Compound & Case & Theory & Remark & Result \\
\hline
clean Si-Co-Si trilayer-terminated CoSi$_2$(111) & C atom (bonded to 2 H, N and C; one of 4 alike) of intact adsorbed Hf(NEtMe)4, surface concentration Γ = 0.91 nm⁻² & r2SCAN on r2SCAN+rVV10 geometries & - & ground-state Bader charge of C 0.45 e; initial-state ΔBE(C 1s) range across like atoms (max − min) 0.11 eV \\
hydroxylated α-cristobalite SiO$_2$(101) (single silanols, 4.9 OH/nm²) & C atom (in a molecule with no bond to the surface; bonded to H, O and C) of intact adsorbed benzaldehyde, surface concentration Γ = 0.61 nm⁻² & r2SCAN on r2SCAN+rVV10 geometries & less sure, as electrons probably drifted into a level that the hole pulls down & Bader charge on C in the core-hole state, including the charge of the hole -0.15 e; increase in the adsorbate's Bader electron population with the core hole (an overestimate of the charge transfer) 0.12 \\
hydroxylated α-Al$_2$O$_3$(0001) termination with 15.3 μ-OH/nm² & C atom (in C4H10Ga; bonded to 2 H, C and Ga; one of 2 alike) of the adsorbed product of the step O-H* + GaEt3 → O-GaEt2* + C2H6, surface concentration Γ = 0.73 nm⁻² & r2SCAN on r2SCAN+rVV10 geometries & the product may have lower forms & ground-state Bader charge of C -0.29 e; Bader charge on C in the core-hole state, including the charge of the hole -1.15 e; increase in the adsorbate's Bader electron population with the core hole (an overestimate of the charge transfer) 0.13 \\
clean ($\bar{1}$11)-oriented monoclinic HfO$_2$ surface & C atom (bonded to H and 2 C) of intact adsorbed hexafluoroacetylacetone (enol), surface concentration Γ = 0.76 nm⁻² & r2SCAN on r2SCAN+rVV10 geometries & at best metastable, as a reacted form is lower & ground-state Bader charge of C -0.04 e; Bader charge on C in the core-hole state, including the charge of the hole -1.21 e; increase in the adsorbate's Bader electron population with the core hole (an overestimate of the charge transfer) 0.20 \\
(0001) face of beta-Si$_3$N$_4$ bearing 6.0 NH$_2$ and 6.0 NH species per square nanometre & C atom (in C3H7Cl2Si; bonded to 3 H and C) of the adsorbed product of the step N-H* + Si(nPr)Cl3 → N-Si(nPr)Cl2* + HCl, surface concentration Γ = 0.67 nm⁻² & r2SCAN on r2SCAN+rVV10 geometries & the product may have lower forms & ground-state Bader charge of C 0.03 e; Bader charge on C in the core-hole state, including the charge of the hole -1.11 e; increase in the adsorbate's Bader electron population with the core hole (an overestimate of the charge transfer) 0.07 \\
H–Si(100)(2×1) with one Si–H bond per dimer atom & C atom (in C4H10AlO; bonded to H, O and 2 C) of the adsorbed product of the step Si-H* + AlMe2(OiPr) → Si-AlMe(OiPr)* + CH4, surface concentration Γ = 0.85 nm⁻² & r2SCAN on r2SCAN+rVV10 geometries & the product may have lower forms & ground-state Bader charge of C 0.55 e; Bader charge on C in the core-hole state, including the charge of the hole -0.53 e; increase in the adsorbate's Bader electron population with the core hole (an overestimate of the charge transfer) 0.14 \\
Ir(111) with one fcc-bound O atom per four top-layer Ir atoms (2×2 periodicity) & C atom (in CH3; bonded to 3 H, and to Ir of the surface; one of 2 alike) of reacted InMe3 (split into CH3In (on Ir) and 2 × CH3 (on Ir)), surface concentration Γ = 0.98 nm⁻² & r2SCAN on r2SCAN+rVV10 geometries & other products may be lower & ground-state Bader charge of C -0.16 e; Bader charge on C in the core-hole state, including the charge of the hole -1.11 e; increase in the adsorbate's Bader electron population with the core hole (an overestimate of the charge transfer) 0.76 \\
1 ML H(fcc)/Ru(0001) & C atom (in C6H19N2Si, which has no bond to the surface; bonded to 3 H and N; C-N 1.49 Å; one of 3 alike) of reacted SiMe2(NMe2)2 (turned into C6H19N2Si (with H from the slab, with no bond to the surface)), surface concentration Γ = 0.99 nm⁻² & r2SCAN on r2SCAN+rVV10 geometries & other products may be lower & ground-state Bader charge of C 0.25 e; initial-state ΔBE(C 1s) range across like atoms (max − min) 0.25 eV \\
4H-SiC & hydrogen–magnesium defect pair ($\mathrm{H_{i}}$–$\mathrm{Mg_{Si}}$), 4H polytype, charge -1, on the Si site with 4 C at 1.88 to 1.89 Å, atom: C with 3 Si at 1.80 to 1.83 Å and 1 Mg at 2.00 Å, 2.0 Å from the defect & r2SCAN meta-GGA & - & ground-state Bader charge of C -2.77 e; change in C Bader charge relative to the perfect crystal -0.04 e \\
clean RuAl(110) slab & C atom (in C2H6Al; bonded to 3 H and Al, and to Ru of the surface) of reacted AlHMe2 (split into C2H6Al (on Ru) and H (on Ru)), surface concentration Γ = 1.00 nm⁻² & r2SCAN on r2SCAN+rVV10 geometries & other products may be lower & ground-state Bader charge of C -0.53 e; Bader charge on C in the core-hole state, including the charge of the hole -1.27 e; increase in the adsorbate's Bader electron population with the core hole (an overestimate of the charge transfer) 0.61 \\
pristine molybdenum (110) substrate & C atom (in C2H6Al; bonded to 3 H and Al) of the adsorbed product of the step AlMe3 → AlMe2* + Me*, surface concentration Γ = 0.89 nm⁻² & r2SCAN on r2SCAN+rVV10 geometries & the product may have lower forms & ground-state Bader charge of C -0.68 e; Bader charge on C in the core-hole state, including the charge of the hole -1.36 e; increase in the adsorbate's Bader electron population with the core hole (an overestimate of the charge transfer) 0.73 \\